O vacancy near the interface of orthorhombic Hf<sub>0.5</sub>Zr<sub>0.5</sub>O<sub>2</sub>(100) on amorphous SiO<sub>2</sub>, 4.4 Å deep in the a-SiO<sub>2</sub> layer measured from interface 1, bonded to 2 Si by hybrid DFT (HSE06) (remark: one site in one model; shallow levels aren't counted) → favored charge state at E<sub>F</sub> = E<sub>V</sub> of orthorhombic Hf<sub>0.5</sub>Zr<sub>0.5</sub>O<sub>2</sub> 2 e, stable charge state with the Fermi level at the CBM of orthorhombic Hf<sub>0.5</sub>Zr<sub>0.5</sub>O<sub>2</sub> 0.00 e
W [Im-3m, no. 229], P on W's site at the 1/2⟨111⟩ 71° mixed dislocation, b = 1/2⟨111⟩, ξ ∥ ⟨111⟩, (110) glide plane, defect repeated periodically every 8.2 Å along the line by DFT (PBEsol) → shortest bond length of P at the dislocation core 2.38 Å, q_Löwdin(P) at the dislocation core -0.04 e, distance of the lowest-energy site from the dislocation core centre 1.3 Å, Voronoi excess volume of its most favourable core site before segregation -3.1 %
gaseous MgCl⁻, singlet, anion of: magnesium monochloride by ωB97X-D3(BJ) → zero point energy (ZPE) 0.019 eV, ω<sub>harm</sub> 312 cm-1
H interstitial in amorphous In-Zn-O (In:Zn = 1:1), averaged over O sites with 1 In + 3 Zn neighbours by DFT (r2SCAN) (remark: a learned potential made the glass; not checked against measurements) → E − ⟨E⟩ over O sites at q = +1 -0.04 eV
bare Cu(111) versus hydroxylated monoclinic ZrO2(-111), with 4.5 bridging OH per nm², initial uptake of (cyclopentadienyl)trimethoxohafnium with no inhibitor, precursor at 10 Pa by transition-state theory on optB88-vdW//r²SCAN+rVV10 (no better than guessing on published processes) (remark: r2SCAN+rVV10 missed its lab check on sticking probabilities; first steps on ideal surfaces, not a film's selectivity; the limits are for a further step that takes 1 s or no time; this approach missed its lab check on selectivity; uptake on ZrO2 may be too high) → lower estimate of log10 of the relative uptake rate, Cu(111) vs. ZrO<sub>2</sub>, at T = 150 °C -6.0, lower estimate of log10 of the relative uptake rate, Cu(111) vs. ZrO<sub>2</sub>, at T = 250 °C -8.6, lower estimate of log10 of the relative uptake rate, Cu(111) vs. ZrO<sub>2</sub>, at T = 350 °C -10.5, log10(uptake rate on Cu(111) / uptake rate on ZrO<sub>2</sub>) at 150 °C, upper limit -4.4, log10(uptake rate on Cu(111) / uptake rate on ZrO<sub>2</sub>) at 250 °C, upper limit -5.1, log10(uptake rate on Cu(111) / uptake rate on ZrO<sub>2</sub>) at 350 °C, upper limit -5.5
a free-standing (0001) film of 4 cation layers cut from wurtzite (P63mc) ZnO, bare, faces named by its polarization as cut by PBEsol on r²SCAN+rVV10 geometries (remark: not checked against measurements; the film left that phase as it relaxed, and what it became depends on the search) → slab energy in excess of the bulk crystal divided by the total area of both surfaces 1.137 J/m2, energy difference ΔE relative to the bulk P63mc wurtzite polymorph 320.7 meV per cation, vacuum level difference between the polar faces (positive minus negative) 0.00 eV
AlF/γ-TiAl(110) (Al-terminated), 1.37 nm² surface supercell by rev-vdW-DF2 (remark: not checked against measurements; lies above a mixture of thinner and denser layers in rev-vdW-DF2) → average adsorption energy per adsorbate at a coverage of 6.6 nm⁻² (negative if bound) -2.03 eV
(Sc, P)-codoped t-HfO<sub>2</sub> (P42/nmc) with dopants on 9.38% and 9.38% of cation sites, respectively, zero pressure, one Hf<sub>26</sub>Sc<sub>3</sub>P<sub>3</sub>O<sub>64</sub> SQS by r²SCAN+rVV10 (remark: the tetragonal cell is distorted, and is tetragonal only on average) → effective coordination number of scandium 6.0, average bond length of Sc 2.124 Å, effective coordination number of hafnium 6.2, average bond length of Hf 2.112 Å, effective coordination number of phosphorus 4.0, average bond length of P 1.561 Å